crystal, symmetry, case, method, remark, substitution energy [eV]
Cu2GaAlTe4, I-4, "Sn dopant on an Al site, on 1 of 4 sublattice sites", r2SCAN+D3(BJ), doubtful: it includes the strain energy of another functional's geometry, 1.62
Ta3TeI7, P63mc, "Se substituting for I (site 2 of 3), 1 in 28", MS0, doubtful: it includes the strain energy of another functional's geometry, -0.16
ScHf3Al8, P3m1, "Pb dopant on an Al site (site 3 of 4), on 1 of 24 sublattice sites", r2SCAN, -, 1.98
kesterite-type CZTSe, -, "Cr dopant on a Cu site (site 1 of 2), on 1 of 8 sublattice sites", PET-OMat-S (machine-learned potential), -, 0.63
A15 Ta3Sn, -, "vanadium dopant on a Ta site, on 1 of 24 sublattice sites", PBEsol, -, 0.12
Ta3Al2C, P4_132, "Cl dopant on a C site, on 1 of 4 sublattice sites", HSE06, doubtful: it includes the strain energy of another functional's geometry, 3.36
AuCu5Zn2, Pbam, "Ag dopant on an Au site, on 1 of 4 sublattice sites", SevenNet-l3i5 (machine-learned potential), -, 0.42
Ga3AlP3As, Pmm2, "Te dopant on a P site (site 3 of 6), on 1 of 12 sublattice sites", r2SCAN, -, 1.72
BeCdGe2P4, I-4, "Cu substituting for Cd, 1 in 5", LDA, doubtful: it includes the strain energy of another functional's geometry, 0.19
Ag2CoAlF7, Imma, "O substituting for F (next to 2 Co), 1 in 28", r2SCAN, doubtful: the cell isn't fully relaxed, 1.98
B1 zinc(II) oxide, -, "Zr dopant on a Zn site, on 1 of 27 sublattice sites", r2SCAN, doubtful, -1.53
InGa6As6Sb, Cm, "Si dopant on a Ga site (site 5 of 6), on 1 of 18 sublattice sites", r2SCAN, doubtful, 1.58
PdNi4AlP, P4/mmm, "Ga dopant on an Al site, on 1 of 4 sublattice sites", r2SCAN+SOC, -, 0.66
Sc2Rh4ZnSn, R-3m, "Li dopant on a Zn site, on 1 of 4 sublattice sites", r2SCAN, -, 0.75
Ir2RhGa4, I4/mmm, "Ru dopant on a Rh site, on 1 of 4 sublattice sites", PET-OMat-S (machine-learned potential), -, 0.51
Nb2Cr3Fe, R-3m, "W dopant on a Nb site, on 1 of 8 sublattice sites", MACE-MPA-0 (machine-learned potential), -, 0.31
CSiO4, P2_1, "Al dopant on a C site, on 1 of 4 sublattice sites", PBEsol, doubtful: two programs disagree under PBEsol, -4.22
6R-tantalum diselenide, -, "La dopant on a Ta site (site 1 of 2), on 1 of 8 sublattice sites", r2SCAN+rVV10, -, -0.41
Sb3Se4, R-3m, "P dopant on a Se site (3-fold site), on 1 of 16 sublattice sites", BEEF-vdW, doubtful, 0.25
Ti3Rh2In3, P-62m, "Hf dopant on a Ti site, on 1 of 9 sublattice sites", r2SCAN, -, -0.10
Fe13Ge3, Pm-3m, "Li substituting for Ge, 1 in 6", r2SCAN, doubtful: it includes the strain energy of another functional's geometry, 0.88
Heusler Co2MnGa, -, "Cr dopant on a Co site, on 1 of 16 sublattice sites", r2SCAN, doubtful, 0.04
Sc4BiSb2, I-42d, "Cd substituting for Sb, 1 in 8", SevenNet-0 (machine-learned potential), -, 1.67
MnPd5S, P4/mmm, "Mg dopant on a Mn site, on 1 of 4 sublattice sites", BLYP, doubtful: it includes the strain energy of another functional's geometry, -1.37